Simulation summary

Calculations on CsLaIn$_{2}$Br$_{6}$ (R3, rhombohedral) with r2SCAN+SOC yield a cell volume per atom of 42.9 Å^3/atom.
With N12, we obtain for BaSrAg$_{2}$P$_{2}$ (P$\bar{3}$m1, trigonal) (under biaxial strain of -1.2% in the (0001) plane) (remark: doubtful: the gap is so narrow that the bands may be crossed or inverted) a theoretical energy band gap of 0.09 eV.